Computed values

* reaction Rh(acac)(cod)* → Rh(acac)* + cod* on Rh(111) precovered with 5.1 O per nm², 1.57 nm² cell, acac: acetylacetonate, cod: 1,5-cyclooctadiene: harmonic transition-state theory on optB88-vdW//rev-vdW-DF2 (remark: the same calculation in rev-vdW-DF2 missed its lab check on clean surfaces' barriers; the barrier may be far too high, as the path may not begin at the reactant's lowest pose; any barrier to entering the layer is left out; only an estimate, as no saddle converged; may be too fast, as any rise to the separated fragments isn't counted) log10 of the reactive sticking coefficient at 300 °C, neglecting site blocking by the layer -5.1
* the reaction HCHO* → HCO* + H* on Mo(110) precovered with 10.7 O per nm², 1.12 nm² cell: harmonic transition-state theory on rev-vdW-DF2 (remark: this method missed its lab check on clean surfaces' barriers; the layer has a lower arrangement that the search missed; any barrier to entering the layer is left out) log10 of the reactive sticking coefficient at 300 °C, neglecting site blocking by the layer 0.0
* the reaction Ru(EtCp)(dmpd)* → Ru(CH3C(CH2)CHC(CH2)CH2)(EtCp)* + H* on Ru(10-15) precovered with 5.9 CO per nm², 1.69 nm² cell, dmpd: 2,4-dimethylpentadienyl: harmonic transition-state theory on rev-vdW-DF2 (remark: this method missed its lab check on clean surfaces' barriers; any barrier to entering the layer is left out; may be too fast, as any rise to the separated fragments isn't counted) log10 of the reactive sticking coefficient at 300 °C, neglecting site blocking by the layer 0.0
* the reaction Ir(CH2CHCH2)3* → Ir(CH2CHCH2)2(CH2CHCH)* + H* on Ir(111) precovered with 1.9 CH2CHCH2 per nm², 1.61 nm² cell: harmonic transition-state theory on RPBE//rev-vdW-DF2 (remark: any barrier to entering the layer is left out; may be too fast, as any rise to the separated fragments isn't counted) log10 of the reactive sticking coefficient at 300 °C, neglecting site blocking by the layer -16.8